First-principles data

h-BN, N-on-B antisite defect, net spin 0 μB at charge 0 and 1 μB at charge -1 / HISS (remark: the same atoms are lower as another defect) / ΔQ (0/-1) 3.45 amu^½ Å / maximum ionic displacement between the 0 and -1 charge states 0.65 Å